Calculated properties

Crystal	Symmetry	Case	Method	Remark	Result	observed
ilmenite-type MnNiO₃	-	-	r2SCAN	-	Curie temperature 349 K; mean field temperature 432 K; Curie Weiss temperature -287 K; magnon bandwidth 132 meV; spin wave stiffness 850 meV Å²; exchange stiffness 7.2 pJ/m	Curie temperature 164 °C (ilmenite)
Al₂MnV	No. 216	-	r2SCAN	may be wrong, to judge by measurements	spin wave stiffness 14500 meV Å²; exchange stiffness 27 pJ/m	-
CoMgLaGe₂	No. 119	-	r²SCAN + spin-orbit coupling	-	magnetic anisotropy constant -0.067 MJ/m³; magnetic anisotropy energy -0.042 meV per magnetic atom	-
potassium dodecahydrododecaborate	No. 202	at a temperature of 600 K	r2SCAN	-	frequency below which heat is carried in 100 nm grains (50%) 46 cm-1	-